At the HSE06 hybrid DFT level, a calcium dopant on a gallium site complexed with a fluorine dopant on an oxygen site (CaGa–FO) in beta-Ga2O3 (most stable geometry for each charge state) (remark: not checked against measurements) shows a transition level above valence band (+1/0) of 0.46 eV, a pressure coefficient of the transition level's height above the valence band (+1/0) of -6 meV/GPa and a pressure coefficient of the transition level's depth below the conduction band (+1/0) of 53 meV/GPa.